First-principles data

[B3LYP-D4/C-PCM] second transition state in the aqueous cleavage of the Si-N bond of Si(NH2)2F-NHSiH3 (a cluster model of silicon nitride) by water, 3 further explicit waters, in pure water, associative path; at this point: 3 H transfers: length of the Si–N bond to the leaving group = 1.746 Å, magnitude of the unstable-mode frequency = 549 cm-1
[B3LYP-D4/C-PCM] second transition state of the Si-N bond-breaking wet-etch reaction between aqueous H3PO4 and Si(NH2)2F-NHSiH3 (SiN_x cluster model), 3 further explicit waters, etchant at 1 mol/L, associative path; at this point: 2 H transfers: length of the Si–N bond to the leaving group = 1.718 Å, magnitude of the unstable-mode frequency = 1065 cm-1
[B3LYP-D4/C-PCM] the third intermediate in the aqueous cleavage of the Si-N bond of Si(NH2)2F-NHSiH3 (a cluster model of silicon nitride) by H3PO4, 6 further explicit waters, etchant at 1 mol/L, associative path; at this point: adduct: length of the Si–N bond to the leaving group = 1.764 Å
[B3LYP-D4/C-PCM] the fifth intermediate in the aqueous cleavage of the Si-N bond of Si(NH2)F2-NHSiH3 (a cluster model of silicon nitride) by water, 3 further explicit waters, in pure water, associative path; at this point: adduct: length of the Si–N bond to the leaving group = 1.962 Å
[B3LYP-D4/C-PCM] third transition state in the aqueous cleavage of the Si-N bond of SiF-NH at a corner of the cage Si4(NH)6, whose other corners bear H (a cluster model of silicon nitride) by F⁻, 3 further explicit waters, etchant at 1 mol/L, associative path; at this point: Si-N breaks: length of the Si–N bond to the leaving group = 2.466 Å, magnitude of the unstable-mode frequency = 145 cm-1
[B3LYP-D4/C-PCM] fourth intermediate in the aqueous cleavage of the Si-N bond of SiF3-N(SiH3)2 (a cluster model of silicon nitride) by water (helped by H2PO4⁻), 3 further explicit waters, etchant at 1 mol/L, associative path; at this point: adduct: length of the Si–N bond to the leaving group = 2.013 Å, d(Si–O) of the new bond = 1.633 Å, angle of the new bond relative to the bond to the leaving group = 92 °
[B3LYP-D4/C-PCM] first intermediate in the aqueous cleavage of the Si-N bond of Si(NHSiH3)2(OH)-NHSiH3 (a cluster model of silicon nitride) by water (helped by ethylenediamine), 3 further explicit waters, etchant at 1 mol/L, associative path; at this point: adduct: length of the Si–N bond to the leaving group = 1.740 Å
[B3LYP-D4/C-PCM] the third intermediate in the aqueous cleavage of the Si-N bond of Si(NH2)3-NHSi(CH3)3 (a cluster model of SiCN) by water, 3 further explicit waters, in pure water, associative path; at this point: adduct: length of the Si–N bond to the leaving group = 2.033 Å, d(Si–O) of the new bond = 1.610 Å, angle of the new bond relative to the bond to the leaving group = 93 °
[ωB97X-D3(BJ)] gaseous Si(NSi2H6), name: (disilylamido)silicon: r(Si-N) (center to ligand) = 1.722 Å
[B3LYP-D4/C-PCM] fourth transition state in the aqueous cleavage of the Si-N bond of Si(NH2)(OH)2-NHSiH3 (a cluster model of silicon nitride) by OH⁻, 3 further explicit waters, etchant at 1 mol/L, associative path; at this point: H transfer: length of the Si–N bond to the leaving group = 1.948 Å, magnitude of the unstable-mode frequency = 931 cm-1
[B3LYP-D4/C-PCM] second transition state in the aqueous cleavage of the Si-N bond of SiF-NH at a corner of the cage Si4(NH)6, whose other corners bear H (a cluster model of silicon nitride) by acid hydrolysis with H3O⁺, 3 further explicit waters, etchant at 1 mol/L, associative path; at this point: Si-N breaks and 3 H transfers: length of the Si–N bond to the leaving group = 2.460 Å, magnitude of the unstable-mode frequency = 169 cm-1
[B3LYP-D4/C-PCM] TS3 for Si–N cleavage in Si(NH2)2F-NHSiH3 (Si3N4 cluster model) by H3PO4 in water, no further explicit waters, etchant at 1 mol/L, associative path; at this point: Si-N breaks: length of the Si–N bond to the leaving group = 3.358 Å, magnitude of the unstable-mode frequency = 97 cm-1
[B3LYP-D4/C-PCM] aqueous Si(OPO(OH)2)(OH)2-NHSiH3, before any attack on the bond shown by the dash: length of the Si–N bond to the leaving group = 1.685 Å
[ωB97X-D3(BJ)] transition state of the gas-phase reaction HN(CH3)2 + SiH(OSiH3)3 → H2 + Si(OSiH3)3(N(CH3)2), singlet path; second reactant: a molecular model of a hydride; surface modeled: silica: Si-N distance (forming bond) = 1.83 Å, Mayer bond order of the developing silicon–nitrogen bond = 0.80
[B3LYP-D4/C-PCM] the fifth transition state in the aqueous cleavage of the Si-N bond of SiH(NH2)2-NHSiH3 (a cluster model of hydrogen-rich nitride or polysilazane) by acid hydrolysis with H3O⁺, 3 further explicit waters, etchant at 1 mol/L, associative path; at this point: 3 H transfers: length of the Si–N bond to the leaving group = 1.849 Å, magnitude of the unstable-mode frequency = 751 cm-1
[B3LYP-D4/C-PCM] third saddle point on the path by which the NH2O⁻ anion cleaves the Si–N bond of the silicon nitride model compound Si(NHSiH3)3-NH2 in water, 3 further explicit waters, etchant at 1 mol/L, associative path; at this point: Si-O forms: length of the Si–N bond to the leaving group = 2.019 Å, magnitude of the unstable-mode frequency = 73 cm-1, Si-O distance (forming bond) = 2.757 Å, angle of the bond being formed to the leaving-group bond = 79 °